Computed values

At the r2SCAN+rVV10 level, the etch step (*O)SiF3 + HF(g) + H2O(g) → *OH + H2O(g) + SiF4(g) (HF breaking the last Si-O back bond, with H2O as the proton's relay; once the site has reacted with 2 HF) on amorphous SiO2 surface with an OH density of 4.1 nm⁻² (bonded neighbors of one Si in the initial state: F (1.57 Å), F (1.57 Å), F (1.57 Å), O (1.59 Å), lateral cell area 1.45 nm²) (remark: one patch of a glass that a learned potential made; one site of one small amorphous model; the surface is metastable, as it has a lower form) shows a bond distance of the new O–H bond in the final state of 0.96 angstrom.